First-principles data

compound, system, theory, remark, reactive adsorption energy from the gas (negative if exothermic) [eV]
"InMe3 adsorbed on GaN(0001), with three F for every four top Ga atoms", "coverage 0.95 per nm², reacted: split into InC2H6 (on F and Ga) and CH3 (on Ga), 1 In-C bond opened", r²SCAN+rVV10, not checked against measurements; the slab has an unscreened polarization field, -3.82
"SiMe3(NMe2) adsorbed on bare tetragonal W2N(001), of the β-Mo2N type", "coverage 0.68 per nm², reacted: split into SiC4H12N (on W) and CH3 (on W), 1 Si-C bond opened", vdW-DF2, "the same calculation in r2SCAN+rVV10 missed its lab check; the surface is metastable, as it has a lower form; other products may be lower", -1.94
acetylacetone (enol) adsorbed on bare α-Al2O3(1-102), "coverage 0.82 per nm², reacted: split into C5H7O2 (on Al) and H (on O), 1 O-H bond opened", HSE06-D3//r²SCAN+rVV10, other products may be lower, -2.99
O₃ adsorbate on a clean TaC(100) substrate, "coverage 0.78 per nm², reacted: split into O (on Ta) and O2 (on Ta), 1 O-O bond opened", r²SCAN+rVV10, this method missed its lab check; other products may be lower, -8.08